## α-quartz SiO2(0001) with 9.7 geminal silanols per nm², reaction O-H* + WF6 → O-WF5* + HF (first ligand exchange), 1.44 nm² cell
r²SCAN+rVV10 results
position of the slab's highest filled level on the vacuum scale prior to the reaction step: -8.38 eV
E_LUMO − E_vac of the slab before reaction: -1.92 eV
post-reaction HOMO level of the slab relative to E_vac (any gaseous by-product removed): -8.45 eV
slab LUMO energy relative to vacuum after the reaction step (any gaseous product removed): -5.23 eV